Crystal	Space group	Method	Average volume per atom [A^3/atom]
sodium calcium chloride (Na₃Ca₂Cl₇)	I4/mmm	PBEsol	29